Computed values

| Compound | Space group | Case | Theory | Remark | Result |
|---|---|---|---|---|---|
| cubic SiC | No. 216 | niobium on the silicon sublattice at the C-core 30° Shockley partial dislocation, Burgers vector 1/6⟨112⟩, line along ⟨110⟩, glide plane (111), core structure: glide set, with its core atoms paired along the line, one defect per 12.3 Å of line | r2SCAN meta-GGA | not checked against measurements | +1/-1 charge-state transition energy at the dislocation core, referenced to the bulk valence band edge 1.25 eV |
| C | Fd-3m | interstitial C at the Frank partial of interstitial type, Burgers vector 1/3⟨111⟩, line along ⟨110⟩, fault plane (111), core structure: 5/7 ring, with every atom fourfold, one defect per 10.1 Å of line | r2SCAN meta-GGA | not checked against measurements | +1/0 charge-state transition energy at the dislocation core, referenced to the bulk valence band edge 0.86 eV; 0/-1 charge-state transition energy at the dislocation core, referenced to the bulk valence band edge 2.92 eV; Fermi level above the bulk VBM at which the defect in the bulk changes between charge states +1 and 0 0.61 eV; Fermi level above the bulk VBM at which the defect in the bulk changes between charge states 0 and -1 3.69 eV |
| cubic Si | No. 227 | Ta_i at the Frank partial (vacancy type), Burgers vector 1/3⟨111⟩, line along ⟨110⟩, fault plane (111), core structure: 5/7 ring, with every atom fourfold, one defect per 15.4 Å of line | HSE06 on r²SCAN geometries | not checked against measurements | Fermi level above the bulk VBM at which the defect in the bulk changes between charge states 0 and -1 0.98 eV |
| cubic BAs | No. 216 | Cd_B at the B core of the 90° Shockley partial dislocation, Burgers vector 1/6⟨112⟩, line along ⟨110⟩, glide plane (111), core structure: glide set, with the double-period reconstruction, one defect per 13.5 Å of line | r2SCAN meta-GGA | not checked against measurements | +1/0 charge-state transition energy at the dislocation core, referenced to the bulk valence band edge 0.33 eV; Fermi level above the bulk VBM at which the defect in the bulk changes between charge states 0 and -1 0.16 eV |
| AlN | P63mc | V on Al's site at the threading mixed (a+c) dislocation, Burgers vector 1/3⟨11-23⟩, line along [0001], glide plane (1-100), lowest core structure found, one defect per 10.0 Å of line | HSE06 on r²SCAN geometries | not checked against measurements | Fermi level above the bulk VBM at which the defect in the bulk changes between charge states +1 and 0 2.29 eV; Fermi level above the bulk VBM at which the defect in the bulk changes between charge states 0 and -1 4.67 eV |
| cubic GaP | No. 216 | arsenic on the gallium sublattice at the P-core 90° Shockley partial dislocation, Burgers vector 1/6⟨112⟩, line along ⟨110⟩, glide plane (111), core structure: glide set, with the double-period reconstruction, one defect per 15.4 Å of line | HSE06 on r²SCAN geometries | not checked against measurements; includes the potential of a charged line, which depends on the cell | 0/-2 charge-state transition energy at the dislocation core, referenced to the bulk valence band edge 1.00 eV |